First-principles data

r2SCAN+rVV10 gives BiSbS3 in Pnma a volume of 24.8 Å³ per atom.